{"formula": "FeCo2Se4", "sg": "C2/m", "xc": "DFT-PBE", "unit-cell edge length a [Å]": 12.24, "cell length b [Å]": 3.542, "c-axis lattice parameter [Å]": 6.208, "crystallographic density D_x [g/cm^3]": 6.980, "avg. NN distance r_NN [Å]": 2.388, "interaxial angle β in the conventional cell [degrees]": 120.1}
{"formula": "κ-Fe₃AlC", "sg": "Pm-3m", "xc": "DFT-PBE", "D(E) averaged from about 0.2 eV below to about 0.2 eV above E_F [states/eV per atom]": 0.900, "spin polarization near the Fermi level [%]": -62.75, "highest spin moment of any atom [μ_B]": 1.114}
{"formula": "tetragonal BaAl₂HfO₆", "sg": "P4/mmm", "xc": "DFT (LDA)", "average electron effective mass [mₑ]": 0.52}
{"formula": "orthorhombic titanium dioxide", "sg": "Pnma", "xc": "revTPSS", "remark": "doubtful: it includes the strain energy of another functional's geometry", "structural energy difference relative to the C2/m form [meV per atom]": 66.69}
{"formula": "hexagonal InB₅N₆", "sg": "P-6m2", "xc": "DFT (LDA)", "remark": "doubtful: it includes the strain energy of another functional's geometry", "ΔE_f [eV/atom]": 0.21}
{"formula": "trigonal GaAlN₂", "sg": "P3m1", "case": "ordering with P3m1 symmetry, 17% of pairs unlike", "xc": "WC", "remark": "doubtful: it includes the strain energy of another functional's geometry", "ΔE_f [eV/atom]": -1.03}
{"formula": "trigonal In₂Ga₂Se₃Te", "sg": "P3m1", "case": "+1.12% [11-20]/[1-100] shear strain", "xc": "PBE+D3(BJ)", "avg. NN distance r_NN [Å]": 2.602, "minimum first-shell coordination distance d_min of Se [Å]": 2.534, "longest center-to-vertex distance in the Se coordination polyhedron [Å]": 2.650}
{"formula": "rhombohedral TiScAl₂O₆", "sg": "R3", "xc": "DFT-PBEsol", "net spin moment [μB per atom]": 0.10}